Calculated properties

Compound; Case; Functional; Remark; Lower bound on the uptake rate on W(110) relative to that on SiO2 at 150 °C, as log10; Upper limit of log10 of the uptake rate on W(110) over that on SiO2 at 150 °C
bare W(110) versus amorphous SiO2 with 4.1 OH per nm²; "initial uptake of (cyclopentadienyl)tris(dimethylamido)hafnium after the inhibitor 1,2,4-triazole (100 Pa; a full layer wherever it stays), precursor at 10 Pa"; transition-state theory on optB88-vdW//r²SCAN+rVV10 (no better than guessing on published processes); "r2SCAN+rVV10 missed its lab check on sticking probabilities; first steps on ideal surfaces, not a film's selectivity; one patch of a glass that a learned potential made; the limits are for a further step that takes 1 s or no time; the slab has a lower form; this approach missed its lab check on selectivity; uptake on W(110) is rough"; -4.9; 0.0